Simulation summary

compound & symmetry & theory & remark & formation energy [eV/atom] \\
\hline
MoW3B8 & P3m1 & r²SCAN & doubtful: it includes the strain energy of another functional's geometry & -0.36 \\
CGeSi10 & Cm & PBEsol & - & 0.16 \\
Ge3Si3N8 & C2 & PET-OMAD-S (machine-learned potential) & - & -0.66 \\
Al2YSc3N6 & C2/m & r²SCAN & doubtful: it includes the strain energy of another functional's geometry & -1.72 \\
NbScCa2O6 & P4/mmm & MACE-MPA-0+D3(BJ) (machine-learned potential) & - & -3.15 \\
SiNiGe & P63/mmc & PBE & doubtful: it includes the strain energy of another functional's geometry & 0.27 \\
HgCdSSe & R3m & PET-OMat-S (machine-learned potential) & - & -0.38 \\
AlRu3 & Immm & PBE & - & -0.14 \\
Ti3NbAl2C2 & P-6m2 & SevenNet-l3i5 (machine-learned potential) & - & -0.73 \\
TaPb2LaO6 & R3 & MS2 & doubtful: it includes the strain energy of another functional's geometry & -2.38 \\
GaInRb2Se4 & I-42m & PBEsol & - & -0.90 \\
Ga7P4As3 & Cm & PBEsol & - & -0.36 \\